First-principles data

CH adlayer on the Si-terminated NiSi2(111) surface, surface cell area 1.15 nm²
functional: RPBE//rev-vdW-DF2
remark: not checked against measurements; the surface itself rearranges; lies above a mixture of thinner and denser layers in rev-vdW-DF2
mean formation energy per adsorbate (3.5 per nm², against CH4(g) and H2(g)): 2.09 eV

atomic P adlayer on Cu(111), surface cell area 0.9 nm²
functional: rev-vdW-DF2
mean formation energy per adsorbate (1.1 per nm², against PH3(g) and H2(g)): -0.48 eV
mean formation energy per adsorbate (4.4 per nm², against PH3(g) and H2(g)): -0.67 eV
mean formation energy per adsorbate (6.7 per nm², against PH3(g) and H2(g)): -0.67 eV
mean formation energy per adsorbate (8.9 per nm², against PH3(g) and H2(g)): -0.66 eV
mean formation energy per adsorbate (11.1 per nm², against PH3(g) and H2(g)): -0.61 eV
mean formation energy per adsorbate (13.3 per nm², against PH3(g) and H2(g)): -0.58 eV

OH/NiSi(010) adlayer (Ni/Si-terminated substrate, axes b < a < c), surface cell area 1.16 nm²
functional: RPBE//rev-vdW-DF2
remark: not checked against measurements; at best metastable in rev-vdW-DF2; lies above a mixture of thinner and denser layers in rev-vdW-DF2
mean formation energy per adsorbate (7.8 per nm², against H2O(g) and H2(g)): -0.80 eV

an adlayer of Al(CH3) on Rh(211), 1.07 nm² cell
functional: RPBE//rev-vdW-DF2
remark: not checked against measurements
mean formation energy per adsorbate (0.9 per nm², against Al(s), CH4(g) and H2(g)): -1.48 eV
mean formation energy per adsorbate (3.7 per nm², against Al(s), CH4(g) and H2(g)): -1.40 eV
mean formation energy per adsorbate (5.6 per nm², against Al(s), CH4(g) and H2(g)): -1.18 eV
mean formation energy per adsorbate (7.5 per nm², against Al(s), CH4(g) and H2(g)): -0.96 eV
mean formation energy per adsorbate (8.4 per nm², against Al(s), CH4(g) and H2(g)): -0.88 eV
mean formation energy per adsorbate (9.4 per nm², against Al(s), CH4(g) and H2(g)): -0.76 eV